First-principles data

formula	symmetry	system	theory	result
trigonal Cs₂FeF₆	P-3m1	-	PET-OMat-S (machine-learned potential)	volume 19.2 Å³/atom
anatase titanium(IV) oxide	I4₁/amd	Bi_Ti, substitution level 1/10	PBEsol	substitution energy 7.67 eV
V4O2HF7	P1	-	r²SCAN	density 3.816 g/cm³; mean distance to the nearest neighbour 1.881 Å; lattice constant a 4.804 Å; lattice constant b 5.461 Å; lattice constant c 6.755 Å; mean distance from F to its 2 nearest neighbours 2.013 Å
chalcopyrite cadmium silicon diphosphide	-	Fe_Cd, substitution level 1/10	PBEsol	net spin moment of the cell 4 μB; largest spin moment on one atom 2.894 μB
rhombohedral MgCd₆Se₃Te₄	R3m	Bi_Cd (site 5 of 6), substitution level 1/18	SevenNet-0 (machine-learned potential)	substitution energy 0.89 eV
monoclinic Ti₂Nb₂CN₃	C2/m	(010) surface, 6.1 Å thin film	HSEsol	theoretical band gap 0.00 eV
Pt3Ni4Al7	P4/mmm	Ga substituting for Al (site 4 of 4), 14.3% Ga	r²SCAN	density of states within about 0.4 eV of the Fermi level 0.398 states/eV per atom
1T-niobium(IV) sulfide	-	Ta_Nb, substitution level 1/9	mBEEF	density of states within about 0.4 eV of the Fermi level 0.486 states/eV per atom